Calculated properties

We ran r2SCAN-D4//ωB97X-D3(BJ) on the dipolar dissociation (DD) channel e⁻ + AsH2(SH) → [SH]⁻ + [AsH2]⁺ + e⁻ (gas phase) (remark: not checked against measurements) and found that its minimum energy thermochemically required for the reaction at 0 K is 9.96 eV.
We ran r2SCAN ΔSCF on r2SCAN+rVV10 geometries on a surface Mo atom (bonded to O and 9 Mo, and to N and 2 F of the adsorbate; 0.9 Å below the adsorbate-free surface's top heavy atom) beside reacted NF3 (split into N (on Mo) and 3 × F (on Mo)) on Mo(110), with half a layer of O in threefold hollows (2×1) (coverage 0.89 per nm²) (remark: its lab check passed, but had no case like this; other products may be lower) and found that its Mo 3d5/2 XPS peak position on a Fermi-referenced binding-energy scale calibrated with one measured line is 228.65 eV, its Mo 3d5/2 CLS relative to the substrate component is 0.76 eV, its initial-state component of the Mo 3d5/2 binding energy shift with respect to the substrate line is 0.82 eV and its final-state contribution to the Mo 3d5/2 core-level shift relative to the substrate peak is -0.06 eV.
We ran binary-encounter-Bethe (BEB) theory on Hartree-Fock orbitals with an ωB97M-V threshold on gaseous InCl3(thf) (name: trichloro(tetrahydrofuran)indium) (remark: not checked against measurements) and found that its ⟨σ_ion v⟩ for Maxwellian electrons at kT_e = 2 eV is 3.7e-16 m³/s, its ⟨σ_ion v⟩ for Maxwellian electrons at kT_e = 3 eV is 3.6e-15 m³/s, its ⟨σ_ion v⟩ for Maxwellian electrons at kT_e = 5 eV is 2.7e-14 m³/s and its ⟨σ_ion v⟩ for Maxwellian electrons at kT_e = 10 eV is 1.5e-13 m³/s.
When the reaction MoO2Cl2 → MoO2Cl* + Cl* (dissociative adsorption) on GaAs(110) clean surface (surface supercell of 1.35 nm²) is calculated with transition-state theory on r2SCAN+rVV10 (remark: this method missed its lab check on barriers), the log10 of the surface reaction rate constant in s⁻¹, starting from the adsorbed state, at 100 °C is 8.9, the log10 of the surface reaction rate constant in s⁻¹, starting from the adsorbed state, at 200 °C is 9.6, the log10 of the surface reaction rate constant in s⁻¹, starting from the adsorbed state, at 300 °C is 10.1 and the log10 of the surface reaction rate constant in s⁻¹, starting from the adsorbed state, at 400 °C is 10.4.